First-principles data

InBiO2 [R-3m], (10-10) surface, 8.7 Å film by r2SCAN => surface energy 0.84 J/m²
(110)-oriented Mg2Rh surface [Cmcm, orthorhombic], film 12.4 angstroms in thickness by LDA (remark: doubtful: it includes the strain energy of another functional's geometry) => surface energy 1.51 J/m²
(10-11)-oriented Yb5Si3 surface [P6_3/mcm, hexagonal], film 9.5 angstroms in thickness by HSE06 (remark: doubtful: it includes the strain energy of another functional's geometry) => surface energy 0.62 J/m²
(100)-oriented YNbSn surface [P4/nmm, tetragonal], film 8.3 angstroms in thickness by r2SCAN => surface energy 1.51 J/m²